Simulation summary

rev-vdW-DF2//r²SCAN+rVV10 run on amorphous TiO2 with 4.1×10¹⁴ OH/cm², reaction O-H* + Ru(C6H6)(chd) → O-Ru(C6H6)(chd·H)* (Ru(C6H6)(chd) = (benzene)(1,3-cyclohexadiene)ruthenium), supercell area of 1.46 nm² (remark: not checked against measurements; one patch of a glass that a learned potential made) finished: ΔE_rxn (separated reactants → adsorbed products) = -1.27 eV
RPBE//rev-vdW-DF2 run on decomposition of chemisorbed or physisorbed AlH2F to surface-bound AlH2 and F on Al/Ni-terminated NiAl(110) (remark: this method puts whole depositions too far uphill) finished: ΔE_rxn (species adsorbed separately) = 0.71 eV